First-principles data

## Ni replacing Al at the coincidence-site interface joining the (110) face of NiAl to the N-terminated (0001̄) face of wurtzite AlN, substituting for Al 2.8 Å from the interface plane, one antisite atom per 0.93 nm², matched at 8:11 surface cells, rotated by 12.4°, AlN strained by 3.7% and -2.7%
r²SCAN results
remark: not checked against measurements; an idealized interface, with no sites tried inside the AlN
impurity segregation energy with respect to a substitutional lattice site in bulk NiAl (negative if bound): 0.06 eV

## Ru substituting for Ni at the coincidence interface of NiAl(110) with Ru(0001), substitution at the most open Ni site, coverage one solute per 0.93 nm², 8:15 surface-cell coincidence, twist 30°, Ru strained -0.2%/-2.2%
r²SCAN results
remark: not checked against measurements; an idealized interface, with no sites tried inside the Ru
impurity segregation energy with respect to a substitutional lattice site in bulk NiAl (negative if bound): 0.34 eV

## Cu in place of Ni at the NiAl(110) / TaN(0001) (WC-type, Ta-terminated) coincidence interface, solute coverage 1 atom per 1.51 nm², 13:20 coincidence cell, 16.1° rotation, TaN strained 1.5% and -0.6%
r²SCAN results
remark: not checked against measurements; an idealized interface, with no sites tried inside the TaN
lowest segregation energy, referenced to a substitutional site in bulk NiAl (negative values favour segregation): -0.19 eV